Calculated properties

| Formula | Symmetry | System | Theory | Remark | Result | observed |
|---|---|---|---|---|---|---|
| PbLi2GeS4 | I-42m | (1 0 0) surface plane, 6.5 Å thick layer | r2SCAN meta-GGA | - | mean nearest-neighbour (NN) spacing 2.359 angstrom; slab thickness d between the centres of the outermost atoms 6.046 angstrom; minimum nearest-neighbour distance 2.186 angstrom | - |
| 2H-WTe2 | P63/mmc | - | GLLB-SC | - | directionally averaged hole effective mass (harmonic mean) 0.451 m₀ | - |
| 3R-CuLaO2 | - | at a (0001) biaxial strain of -1.5%, indices referred to the ordered structure's axes | DFT (PBE) | - | unit-cell parameter a 3.808 angstrom; unit-cell parameter c 17.23 angstrom | unstrained CuLaO2 (delafossite, R-3m): a = 3.833, c = 17.092 Å |
| Al4GaSb5 | Imm2 | - | MACE-MPA-0+D3(BJ) (machine-learned potential) | - | formation energy from the elements -0.1 eV per atom | - |
| NiTi3 | Pm-3m | - | PET-OMat-S (machine-learned potential) | doubtful: the cell and its end members may not have kept one structure | mixing enthalpy (reference states: Ti and Ni, both in space group Fm-3m) -122.2 meV per atom | - |
| Ni2GeSi | Pmn21 | (0 1 0) surface plane, 16.0 Å thick layer | DFT (PBE) | - | DOS within ~0.2 eV of E_F 0.462 states/eV per atom | - |
| Zn2MgO3 | Cmc21 | neutral Zn_Mg, vs. pure elements, 24 atoms/cell | MACE-MPA-0+D3(BJ) (machine-learned potential) | - | defect formation energy 2.6 eV | - |
| TeSe | C2 | - | DFT (PBEsol) | - | unit-cell parameter a 13.28 angstrom; b lattice parameter 4.159 angstrom; unit-cell parameter c 7.236 angstrom; conventional unit-cell parameter β 123.0 degrees | - |
| LaCuSb2 | P4/nmm | neutral La vacancy, 32-atom cell, from the pure elements | DFT (PBEsol) | - | defect formation energy 4.4 eV | - |
| NaCl-type scandium monosulphide | - | (1 1 0) surface plane, 7.3 Å thick layer | DFT (PBEsol) | - | DOS within ~0.2 eV of E_F 0.575 states/eV per atom | - |
| PtHfSSe3 | Pm | - | PBE+D3(BJ) | - | mean interlayer d-spacing 5.755 angstrom | - |
| Tl3AsSe2S | Cm | (0 1 0) surface plane, 4.8 Å thick layer | r2SCAN meta-GGA | - | electron affinity χ 2.5 eV | - |
| fcc cobalt metal | - | Ni_Co, Ni doping level: 6.25% | DFT (PBE) | - | unit-cell parameter a 3.516 angstrom; ⟨d⟩ from the doped site to its 12 NNs 2.489 angstrom; change in cell volume per atom 0.182 % | - |
| GaAl2InO6 | R3 | Ge_In, on 1 of 4 sublattice sites | DFT (PBE) | - | unit-cell parameter a 5.057 angstrom; unit-cell parameter c 13.48 angstrom; ⟨d⟩ from the doped site to its 6 NNs 2.134 angstrom; change in cell volume per atom -0.563 % | - |
| Mo2Ti2C3 | R3m | neutral V_C (site 2 of 3), 28-atom supercell | DFT (PBEsol) | - | mean radial shift ⟨Δr⟩ of the defect's first neighbours (negative if inward) 0.026 angstrom; maximum host-atom displacement 0.075 angstrom | - |
| LiNCO | Cm | - | SCAN | doubtful | directionally averaged hole effective mass (harmonic mean) 2.123 m₀ | - |
| rock-salt ScN | Fm-3m | (001) surface, 9.0 Å film | LDA (VWN) | doubtful: it includes the strain energy of another functional's geometry | γ_surf 1.5 J m⁻² | - |
| AlGaNAs | P3m1 | neutral Ga_Al, vs. pure elements, 36 atoms/cell | PET-OMAD-S (machine-learned potential) | - | defect formation energy 0.6 eV | - |
| GaIn2Sc2N5 | Cm | S_N (site 4 of 5), on 1 of 15 sublattice sites | DFT (PBEsol) | - | energy of substitution 1.4 eV | - |
| NiCo4Fe | P3m1 | ε_biaxial = +1%, strain plane (0001) | DFT (PBEsol) | - | DOS within ~0.4 eV of E_F 1.065 states/eV per atom; spin polarisation near the Fermi level -44.15 %; maximum site-projected spin moment 2.358 μB | - |
| PtIrMo6 | Pm-3 | Ni_Pt, on 1 of 4 sublattice sites | MACE-MPA-0 (machine-learned potential) | - | energy of substitution 0.7 eV | - |
| 3R-moly disulfide | - | - | non-SCC DFTB+LJ (tight binding) | - | calculated E_g^dir 2.196 eV | - |
| In3AsSb2 | Imm2 | biaxial ε_∥ = -0.75% in (100) ∥ {110}_cubic | DFT (PBEsol) | - | calculated energy of the lowest unoccupied state relative to the highest occupied state 0.029 eV | - |
| Sc4InN5 | Immm | - | DFT (PBEsol) | doubtful | ε_∞ (isotropic average) 10.45; long-wavelength index of refraction (isotropic average) 3.233 | - |